First-principles data

| formula | space group | theory | ΔEf [eV/atom] |
|---|---|---|---|
| Ti9Hf2SbO24 | P1, #1 | HSE06 | -3.07 |
| Ti5ZrBaO3N5 | I4/mmm, #139 | r2SCAN | -2.43 |
| K2MgH4 | Pnma | HSEsol | -0.26 |
| In8Ga6O21 | P63/m | r2SCAN | -1.94 |
| Cu12Y4Ba8O25 | Cmmm, #65 | r2SCAN | -2.11 |
| Ba2PdHfO6 | Fm-3m | r2SCAN | -2.63 |
| Y3Ni2RhSb3 | Pnma | r2SCAN | -0.98 |
| InPt4Mg | I4/mmm, #139 | PBEsol | -0.48 |
| GdK5O4 | Pmmn, #59 | r2SCAN+rVV10 | -1.88 |
| V2PtZnO8 | Pnnm, #58 | r2SCAN+U | -1.83 |
| MgBa3Si2O8 | Fd-3, #203 | r2SCAN | -3.03 |
| PtLa2As2 | P63/mmc, #194 | r2SCAN+rVV10 | -1.61 |
| U2Tl2O7 | Imma, #74 | r2SCAN | -2.67 |
| BaPb2O3 | P-3 | vdW-DF-cx | -1.66 |
| Ta7Sn3O20 | Cc, #9 | r2SCAN | -2.71 |
| Pb2Pd5Hf | I4/mmm, #139 | r2SCAN | -0.52 |
| WTaHfC3 | P63mc, #186 | r2SCAN | -0.57 |
| Pd3ScY2 | Cmcm, #63 | r2SCAN | -0.90 |
| TiBi4Si2O12 | I-42d, #122 | r2SCAN | -2.19 |
| TiPd3Zn2 | P2/m | r2SCAN | -0.56 |
| PdCaGe3 | Pm-3n, #223 | r2SCAN | -0.44 |
| AlGaCuLiS4 | I-4, #82 | r2SCAN | -1.08 |
| strontium lanthanum aluminate | C2/m, #12 | r2SCAN | -3.45 |
| Hf7O8N4 | P-1 | r2SCAN | -3.06 |